formula & functional & remark & Hirshfeld charge on Mo in the product [e] & Hirshfeld charge on B in the product [e] \\
\hline
gas-phase addition Mo((CH3)3CN)2Cl2 + BH3 → MoH(BH2NC(CH3)3)((CH3)3CN)Cl2 & ωB97X-D3(BJ) & a species has a lower, rearranged form & 0.68 & 0.12 \\